First-principles data

When PdAg (P6̄m2) is calculated with TPSS, the density of states within about 0.2 eV of the Fermi level is 0.477 states/eV per atom and the mean Fermi velocity is 6.673 10⁵ m/s.